Calculated properties

## Al2Cu3Ag2 (space group #160), neutral interstitial carbon, 28-atom host supercell
DFT (r2SCAN) results
density of states within about 0.4 eV of the Fermi level: 0.291 states/eV per atom